First-principles data

We ran PET-MAD-S 1.6 (machine-learned potential) on ordered Sc₀.₅Ga₀.₁₂₅Al₀.₃₇₅N (#160) (remark: without LO-TO splitting) and found that its highest optical phonon frequency at Γ is 750 cm^-1.

When TiPtAl (#194) is calculated with r2SCAN-L, the mean density of states in a window of roughly ±0.2 eV centred on EF is 0.670 states/eV per atom.